DFT results

r²SCAN+rVV10 predicts that monoclinic cesium indium selenide CsInSe2 [C2/c] has an elastic constant C46 of 0.0 GPa.
GW (G0W0 from r²SCAN) gives orthorhombic cesium palladium antimonide Cs2PdSb2 [Cmcm] a calculated energy band gap of 1.49 eV.
r²SCAN predicts that orthorhombic La3AgZn intermetallic [Cmcm] (remark: metallic, and in good metals electrons carry most of the heat) has a ratio of bulk to shear moduli (K/G) of 1.83, a P-wave velocity V_P of 3.10 km/s, a transverse sound velocity of 1.75 km/s, an average speed of sound of 1.94 km/s, a Debye characteristic temperature of 187 K and a κ_ph,min of 0.38 W/m-K.
r²SCAN+U predicts that monoclinic potassium plutonium vanadium oxide KPuVO5 [C2/c] has a Pu local moment of 3.46 μ_B.
r²SCAN gives tetragonal titanium niobium germanide TiNbGe [P4/nmm] a mean Bader charge on titanium atoms of 0.81 e, a mean Bader charge on niobium atoms of 0.81 e and a mean Bader charge on germanium atoms of -1.63 e.
r²SCAN+U+rVV10 predicts that triclinic lithium manganese chloride LiMnCl4 [P-1] has a Mn 3d orbital occupancy per atom of 5.1, an occupied Mn 3d band center relative to the valence band maximum of -3.41 eV, a Cl 3p orbital occupancy per atom of 5.5 and an occupied Cl 3p band center relative to the valence band maximum of -1.78 eV.
r²SCAN shifted to the HSE06 gap gives tetragonal BeCN2 [I-4m2] a calculated onset–gap separation (E_onset − E_gap) of 0.98 eV, a direct optical absorption onset E_onset at 10 μm⁻¹ of 6.51 eV, an α_direct at λ = 589 nm of 0.00 per μm and a photovoltaic efficiency limit of a 0.5 μm film from direct optical transitions of 0.0 %.
r²SCAN gives monoclinic strontium platinum germanide Sr3Pt4Ge2 [C2/m] a shear modulus of 21.8 GPa, a tensile modulus of 59.2 GPa, a lateral contraction ratio ν of 0.36, a mass per unit volume of 9.40 g cm⁻³, a B of 69.0 GPa and an elastic anisotropy (universal index) of 1.2.
r²SCAN predicts that Ca3Pd5Al6 [Pmmn] has an orbital-resolved DOS at E_F for Ca 3d (eV⁻¹ per Ca atom) of 0.36, an orbital-resolved DOS at E_F for Pd 4d (eV⁻¹ per Pd atom) of 0.19 and an orbital-resolved DOS at E_F for Al 3p (eV⁻¹ per Al atom) of 0.54.
r²SCAN+rVV10 gives La4BiSe3 [Pmmm] a g(E_F) of 0.56 per eV per atom.
r²SCAN+rVV10 gives Y2GeCl8 [C2/m] an E_form of -2.18 eV per atom.
r²SCAN+rVV10 gives orthorhombic BaCu2SiTe4 [I222] a closest Cu–Te contact distance of 2.48 angstrom, a closest Si–Te contact distance of 2.53 angstrom and a closest Ba–Te contact distance of 3.57 angstrom.